K3Ag2ZnF9 (potassium silver zinc fluoride) [C2/m] was studied in r²SCAN, where its theoretical direct band gap equals 0.15 eV. The 121Sb Mössbauer spectrum of MgAu2Sb [P4/mmm] was studied in r²SCAN, where its isomer shift (IS) at the Sb site relative to InSb equals -2.47 mm/s, its e²qQ for Sb equals 11.84 mm/s, its antimony electric field gradient (Vzz) equals -27.0 ×10²¹ V/m² and its electric field gradient asymmetry η at the antimony nucleus equals 0.03. Within r²SCAN, Fe2ScBC [Cmcm] is found to have a Sc 3d PDOS at EF (states/eV/Sc atom) of 0.27, a Fe 3d PDOS at EF (states/eV/Fe atom) of 0.52, a B 2p PDOS at EF (states/eV/B atom) of 0.15 and a C 2p PDOS at EF (states/eV/C atom) of 0.13. Within r²SCAN, intermetallic Co6NiPd [C2/m] is found to have a nickel electric field gradient (Vzz) of 0.27 ×10²¹ V/m², an electric field gradient asymmetry η at the nickel nucleus of 0.39, a magnitude of CQ(Ni) of 1.05 MHz, a frequency of the uppermost Ni NQR line of 0.537 MHz, a palladium electric field gradient (Vzz) of 0.57 ×10²¹ V/m² and an electric field gradient asymmetry η at the palladium nucleus of 0.17. Within r2SCAN+rVV10 shifted to the HSE06 gap, C24H24N6O8S2Zn [P-1] is found to have a static index of refraction (electronic only) of 1.95, an electronic contribution to the dielectric constant of 3.79, an index of refraction n for 589 nm light of 2.10, a Δn(λ → ∞) of 0.703, a 589 nm birefringence of 1.010 and a photon energy hν at the 1 per micron onset of direct absorption of 2.83 eV. Within r²SCAN, Mg7PdIn2 [C2/c] is found to have an enthalpy of formation of -0.23 eV per atom. intermetallic Sc3CuAg2 [P4/mmm] was studied in r²SCAN, where its intensity reflection coefficient at 450 nm equals 35 %, its intensity reflection coefficient at 550 nm equals 34 %, its intensity reflection coefficient at 633 nm equals 46 % and its intensity reflection coefficient at 650 nm equals 48 %. Sr2AlSn [P21/m] was studied in r²SCAN, where its unscreened Drude plasma energy equals 2.14 eV, its smallest principal value of unscreened ħω_p equals 1.27 eV, its lowest plasmon excitation energy equals 10.93 eV, its solar absorptivity of the opaque material equals 57 %, its daylight transmittance of a 10 nm film equals 31 % and its width of the photon-energy range with hyperbolic dispersion equals 0.14 eV. Tl4NpF10 [C2/m] was studied in r²SCAN, where its shortest Np–F bond length equals 2.20 Å and its shortest Tl–F bond length equals 2.40 Å. KYb(C2O4)2·4H2O [C2/c] was studied in r2SCAN+rVV10, where its VB1–VB2 splitting in the spin channel of the VBM equals 0.05 eV. spiroffite-type Co2Te3O8 was studied in HSE06, where its theoretical direct band gap equals 4.04 eV and its theoretical E_gap with SO coupling equals 4.03 eV. Zn7O12As2 [Imma] was studied in r²SCAN, where its cell volume per atom equals 10.7 Å³/atom. intermetallic BaIr2Al5 [Immm] was studied in r²SCAN, where its unscreened Drude plasma energy equals 4.24 eV, its smallest principal value of unscreened ħω_p equals 2.99 eV, its lowest plasmon excitation energy equals 13.15 eV, its −Re(ε)/Im(ε) at a wavelength of 633 nm equals 0.31, its solar absorptivity of the opaque material equals 46 % and its daylight transmittance of a 10 nm film equals 44 %. Within r²SCAN, intermetallic Fe2Co3Ir2 [C2/m] is found to have a plasma frequency ωp of 4.11 eV, a r.m.s. Fermi speed of 3.17 ×10⁵ m/s, an electrical resistivity times electron MFP of 10.6 ×10⁻¹⁶ Ω m², a minimum unscreened plasma frequency of 3.74 eV, a max. plasma freq. of 4.56 eV and a ρ × λ (best axis) of 8.64 ×10⁻¹⁶ Ω m². NiPS4 [C2/m] was studied in r2SCAN+rVV10, where its net magnetization equals 0.17 μB/atom. K3Y2AcO6 (potassium yttrium actinium oxide) [C2/m] was studied in HSE06, where its theoretical bandgap equals 4.98 eV. Within r²SCAN, Ca2ZnHfS5 (calcium zinc hafnium sulfide) [Cmc21] is found to have a shortest Zn–S bond length of 2.25 Å, a shortest Hf–S bond length of 2.48 Å and a shortest Ca–S bond length of 2.81 Å. Within r²SCAN, ScAgGa [P63/mmc] is found to have a reflectance dip wavelength of 470 nm and a reflectance at the dip minimum of 40 %. intermetallic Sc2MgZr2 [P-3m1] was studied in r²SCAN, where its width of the photon-energy range with hyperbolic dispersion equals 0.00 eV and its average interband ε₂ between 800 and 2500 nm equals 47. intermetallic Y6Ru2In [Immm] was studied in r²SCAN, where its imaginary part of the dielectric constant due to interband transitions at 3 eV equals 12 and its imaginary part of the dielectric constant due to interband transitions at 5 eV equals 6.0. Ti4C3N [Pm-3m] was studied in r²SCAN, where its Ti 3d PDOS at EF (states/eV/Ti atom) equals 0.30, its C 2p PDOS at EF (states/eV/C atom) equals 0.13 and its N 2p PDOS at EF (states/eV/N atom) equals 0.080. MgTaF6 (magnesium tantalum fluoride) [P-1] was studied in r²SCAN, where its B0 equals 17 GPa. Within r²SCAN, intermetallic Ti2Pt2In [P4/mbm] is found to have a cell volume per atom of 17.1 Å³/atom. KLaCdBr6 (potassium lanthanum cadmium bromide) [P-31c] was studied in r2SCAN+rVV10 shifted to the HSE06 gap, where its static index of refraction (electronic only) equals 1.81, its electronic contribution to the dielectric constant equals 3.26, its index of refraction n for 589 nm light equals 1.85, its Δn(λ → ∞) equals 0.025, its 589 nm birefringence equals 0.030 and its Abbe number equals 27. Within r²SCAN, Zr3RhC [Cmcm] is found to have a cell volume per atom of 17.4 Å³/atom. Within r2SCAN+rVV10, CsCuSe4 (cesium copper selenide) [P212121] is found to have a NN Se–Se separation of 2.37 Å, a shortest Cu–Se bond length of 2.38 Å and a shortest Cs–Se bond length of 3.59 Å. Ni2Zn2Ga [C2/m] was studied in r²SCAN, where its reflectance dip wavelength equals 500 nm and its reflectance at the dip minimum equals 40 %. CsPtS2 [Cmcm] was studied in r2SCAN+rVV10, where its electron effective mass me* along the c direction equals 0.82 m₀, its conduction-band effective mass along a equals 6.1 m₀ and its me* along b equals 7.8 m₀. TiZrCSb [P-6m2] was studied in r²SCAN, where its resistivity–mean free path product along the worst axis equals 24.3 ×10⁻¹⁶ Ω m². RbNaZrS3 [C2/c] was studied in r2SCAN+rVV10, where its m*h (∥ [10−1]) equals 0.69 m₀, its m*h (∥ [101]) equals 1.1 m₀ and its effective mass of holes in the b direction equals 2.9 m₀. U3Rb4Si4O17 [C2/m] was studied in HSE06, where its theoretical direct band gap equals 2.50 eV. Within r2SCAN+U, Cr2Mn3Ca2Ba7O20 [C2/m] is found to have a stiffness coefficient c44 of 37.8 GPa, a stiffness coefficient c55 of 38.3 GPa, a stiffness coefficient c66 of 49.1 GPa, a stiffness coefficient c15 of 1.9 GPa, a stiffness coefficient c25 of -3.2 GPa and a stiffness coefficient c35 of 1.0 GPa.